Calculated properties

- CsBrF2 (P6_3/mmc): DFT-PBEsol (remark: without LO-TO splitting) highest zone-center phonon 500 cm-1
- Ba2AgAu4Bi3 (P-4m2): rev-vdW-DF2 formation energy -0.45 eV/atom
- Sc5Co4Ni (P4/mmm): PET-OMat-S (machine-learned potential) formation energy -0.39 eV/atom
- MoAgPt (I4mm), on the lattice of MoRhPt: PBEsol+DMFT largest lasting moment of a d shell in the paramagnet 0.090 μB, largest instantaneous moment of a d shell 1.784 μB, mass enhancement of the quasiparticles 1.092
- In2Al2PSbAs2 (Pm): PET-OMat-S (machine-learned potential) volume 27.1 Å³/atom
- InGaSSe (P6_3mc): r2SCAN+D3(BJ)-ATM volume 25.6 Å³/atom
- 2H-tungsten telluride, +1.6% biaxial strain in the (0001) plane: r2SCAN+rVV10 (remark: without LO-TO splitting) highest zone-center phonon 244 cm-1
- CdZn3O4 (P-4m2): MS2 formation energy -1.24 eV/atom
- ScTi2N2 (Immm): PBEsol+DMFT largest lasting moment of a d shell in the paramagnet 0.103 μB, largest instantaneous moment of a d shell 1.488 μB, mass enhancement of the quasiparticles 1.146
- CrCo4 (I4/m): mBEEF (remark: doubtful) magnetic moment 0.85 μB/atom
- In3GaS4Te2 (P1): hybrid DFT (HSE06) shear modulus (Hill average) 12.43 GPa, Young's modulus (Hill average) 31.09 GPa, highest zone-centre vibration of the computed cell 383.1 cm⁻¹, energy of mixing from Ga2S2Te and In2S2Te in the Cc structure 3.078 meV/atom, Poisson's ratio (Hill average) 0.251, longitudinal speed of sound in a polycrystal 2.926 km/s
- SrPt2Zn3 (P6/mmm): rev-vdW-DF2 density of states within about 0.2 eV of the Fermi level 0.352 states/eV per atom